Computed values

Formula, Symmetry, System, Method, Remark, Result
Si2GeSn, P-4m2, "neutral Si-on-Sn antisite, 32-atom cell", PBEsol, -, mean outward shift of the defect site's first shell of neighbours -0.173 Å; largest shift of a host atom 0.173 Å
rhombohedral BiSbTe3, "R3m, No. 160", "two-dimensional (2D) nanosheet, thickness 1 layer", r2SCAN+rVV10, doubtful, ionization energy 5.33 eV